Computed values

At the GFN1-xTB (tight binding) level, Al1 As2 B4 P3 in Imm2 shows a volume per atom of 14 Å^3/atom.

According to PBEsol, LaIr3B in Pm-3m (remark: without LO-TO splitting) has a top zone-centre optical mode of 539 cm⁻¹.